Simulation summary

HSE06 gives an In_Mg center in MgCo₂P₂ (I4/mmm) (on 1 of 5 sublattice sites) a density of states within about 0.4 eV of the Fermi level of 0.412 states/eV per atom.

r2SCAN predicts that the (100) surface of CoGaGe (P4/nmm) (7.8 Å film) has a work function of 4.87 eV.

r²SCAN+SOC predicts that Pt₃AuZn₂ (P4/mmm) has a volume of 14.8 Å³ per atom.

r2SCAN gives a neutral Nb vacancy (site 1 of 5) in TiNb14Al (P4/mmm) (32-atom cell) a mean outward shift of the defect site's first shell of neighbours of -0.109 Å and a largest shift of a host atom of 0.166 Å.

r²SCAN-L predicts that ZrNbMn2 (Fm-3m) has a density of states within about 0.2 eV of the Fermi level of 0.700 states/eV per atom, a mean Fermi velocity of 4.308 10⁵ m/s, a spin polarisation near the Fermi level of -45.59 % and a largest spin moment on one atom of 0.492 μB.

HSE06 gives CsClF₆(11-20) surface (R-3m) (11.4 Å slab) a computed smallest direct gap of 4.182 eV.

PBEsol predicts that a V_O× center (next to 3 In and 1 Zn) in CdZnIn₄O₈ (C2/m) (28 atoms per supercell, pure elements as reference) has a defect formation energy of 3.41 eV.

r2SCAN predicts that an In_Si center in scheelite-type ZrSiO₄ (on 1 of 10 sublattice sites) has a substitution energy of 6.57 eV.